compound	space group	system	theory	remark	result
amorphous mixed oxide of indium, gallium and zinc in the atomic proportions 5:1:6	-	O atom (bonded to 3 In and 1 Zn; 3.76 Å from the defect) at interstitial H (charge -1; as H on metal; nearest metals Zn at 1.7 Å, In at 2.0 Å, In at 2.8 Å, In at 3.0 Å and Zn at 3.1 Å)	LAK on r2SCAN geometries	such values missed their lab check; a learned potential made the glass; usually not the lowest form at this charge	¹⁷O QCC (C_Q) -2.39 MHz
gas-phase reaction La(NH2)3 → La(NH2)2 + NH2	-	-	a collision-limit estimate on CCSD(T)//PBE0-D3(BJ)	not checked against measurements	maximum possible log10 k∞ at 200 °C, k∞ in s⁻¹ -23.9; maximum possible log10 k∞ at 300 °C, k∞ in s⁻¹ -16.5; maximum possible log10 k∞ at 400 °C, k∞ in s⁻¹ -11.4
Ca and Ge co-doped wurtzite GaN (16.7% and 16.7% of cation sites, respectively)	-	no applied stress, one SQS realization with cell contents Ga₃₂Ca₈Ge₈N₄₈, uniformly poled (one domain)	LDA	not checked against measurements	e33 0.94 C/m2; e31 -0.48 C/m2; e15 -0.34 C/m2; e31,f piezoelectric coefficient of a substrate-clamped film -0.83 C/m2
c-indium oxide	-	Li interstitial	DD-RSH-CAM	a lower state may be missing; this method missed its lab check	highest stable charge state 1 e; lowest stable defect charge state 0.00 e
otherwise H-covered Si(110)	-	band of the Ge-H stretch of GeH bonded to Ge and two Si (one mode per cell) at the reacting site after the step SiH4(g) → SiH3* + H* (at two bonded surface atoms (bare Ge and bare Ge)), 1.3 nm² cell	PBEsol	the product may have lower forms	d_avg of the bonds involved in the stretching mode 1.550 Å
gaseous WF5(OH)	-	name: pentafluoro(hydroxo)tungsten	binary-encounter-Bethe (BEB) theory on Hartree-Fock orbitals with an ωB97M-V threshold	not checked against measurements; Hartree-Fock's electronic state may differ from DFT's	kiz (Maxwellian, Te = 2 eV) 1.2e-17 m³/s; kiz (Maxwellian, Te = 3 eV) 2.3e-16 m³/s; kiz (Maxwellian, Te = 5 eV) 3.3e-15 m³/s; kiz (Maxwellian, Te = 10 eV) 3.2e-14 m³/s
C54 titanium disilicide	#70	He interstitial, in the lowest-energy configuration along its migration path	r2SCAN	a rival form or path lies close; not checked against measurements	trace of the relaxation volume tensor 11.3 Å³
Sc segregant at the Ti-terminated Al(111)/TiN(111) coincidence interface	-	one solute per 0.90 nm² of interface, lattice-matched at 13:12 surface cells with a 16.1° twist, mismatch strain of -1.7% and -1.7% taken up by TiN	r2SCAN	not checked against measurements; an idealized interface, with no sites tried inside the TiN	ΔE_seg for the most stable segregation site, bulk Al substitutional reference (negative = attractive) -0.32 eV
ZrSi₂ (zirconium disilicide)	#63	off-center substitutional O at the Si site, 4c Si position, closest atom Si at 2.39 Å	RPBE + defect scattering theory	not checked against measurements	average residual resistivity per at.% over crystal directions, dilute limit 51.0 μΩ cm per at.%
Ge(GeH₃)₃-H oxidation at the Ge-H bond (Ge cluster model, oxidant: H₂O₂, solvent: water)	-	3 extra explicit waters, c(etchant) = 1 mol/L, oxidation in one step	ωB97M-V/SMD//B3LYP-D4	this method missed its lab check; probably too high, as this functional overestimates saddles with a long O-O bond	electronic energy of the transition state relative to the separated reactants (Ge-O forms, H-O forms, Ge-H breaks, O-O breaks and 4 H transfers) 109.5 kJ/mol
(100) face of ZnCl₂ in the δ phase	-	reaction Zn(HCOO)2* → Zn vacancy + Zn(HCOO)2(g) at a top Zn atom (originally bonded to 4 Cl), surface unit cell of 1.82 nm²	ωB97M-V//r2SCAN+rVV10	not checked against measurements	energy required for desorption of the etch product 2.93 eV
InGaZnO₄ (IGZO)	#10	complex of W incorporated on the In sublattice and an In vacancy, Ga and Zn ordered in rows, charge +2, spin 1, on the In site with 6 O at a mean 2.19 Å and the In site with 6 O at a mean 2.19 Å, about C2 symmetry, nucleus: O with 2 Ga at 1.87 to 2.20 Å and 2 Zn at 1.97 Å, 2.94 Å from the atom with the most spin, mean of 2 alike	DD-PBE0 on HSE06 geometries	-	isotropic part of the ¹⁷O hyperfine tensor -1.82 MHz; anisotropic ¹⁷O hyperfine coupling constant b (A∥ = a + 2b) -2.29 MHz; net spin within the atom's Voronoi cell 0.023 electrons
gaseous NiOI	-	name: iodooxonickel	ωB97M-V//ωB97X-D3(BJ)	-	change in anion energy upon geometry optimization from the neutral structure -0.03 eV
a-SiO₂ with an OH site density of 4.1 sites/nm²	-	reaction O-H* + MoO2Cl2 → O-MoO2Cl* + HCl at a full inhibitor layer of (3-aminopropyl)triethoxysilane (bound by APTES + H* → SiC7H18NO2* + C2H6O; 1.4 per nm²), surface cell area 1.45 nm², p = 10 Pa	transition-state theory on r2SCAN+rVV10	not checked against measurements; an unconfirmed saddle; one patch of a glass that a learned potential made; the separated products may be too high; the slab has a lower form; with estimated vibrations	log10 of the net rate per site in s⁻¹ at 250 °C, ignoring competing reactions -2.1; log10 of the net rate per site in s⁻¹ at 400 °C, ignoring competing reactions -1.9; log10 of the net rate per site in s⁻¹ at 550 °C, ignoring competing reactions -1.8
first intermediate in the aqueous cleavage of the Si-O bond of Si(OH)3-OTi(OH)3 (a cluster model of a silicate of Ti) by HF	-	3 further explicit waters, etchant at 1 mol/L, associative path; at this point: adduct	B3LYP-D4/C-PCM	-	Si–O_LG distance (LG: leaving group) 1.752 Å; new Si–F bond length 1.724 Å; bond angle between the newly attached and departing groups 178 °
the gas-phase reaction MnCp(CO)2(PEt3) → MnCp(CO)(PEt3) + CO	-	-	PBE0-D3(BJ)	this method missed its lab check; the functionals disagree widely	BDE at 298 K 197.2 kJ mol⁻¹; ΔrS(298 K, 1 bar) 198 J/(mol K)